Calculated properties

Compound  System  Functional  Remark  log10(r_net / s⁻¹) per site at 150 °C, competing reactions neglected  log10(r_net / s⁻¹) per site at 250 °C, competing reactions neglected  log10(r_net / s⁻¹) per site at 350 °C, competing reactions neglected  log10(r_net / s⁻¹) per site at 450 °C, competing reactions neglected
methyl-terminated amorphous SiO2 with residual OH (2.8 Si-CH3 and 1.4 OH per nm²), a model of SiOCH  reaction O-H* + BCl3 → O-BCl2* + HCl, 1.45 nm² supercell, gas pressure 10 Pa  transition-state theory on optB88-vdW//r2SCAN+rVV10  r2SCAN+rVV10 missed its lab check on sticking probabilities; one patch of a glass that a learned potential made; the slab may have a lower form  -0.2  -0.2  -0.1  0.0